Computed values

(11-20) Ni2In-type FeNiGe surface, 8.0-Å-thick slab by DFT-r2SCAN (remark: not the ground state) => total magnetic moment per atom 1.0 μB per atom
Ba3Zn2NiO6 (C2) by r2SCAN+rVV10 => total magnetic moment per atom 0.2 μB per atom
CmO (Fm-3m) by WC (remark: not the ground state) => total magnetic moment per atom 3.2 μB per atom
(110) MnRhPtAl surface (F-43m), 8.6-Å-thick slab by WC => total magnetic moment per atom 1.1 μB per atom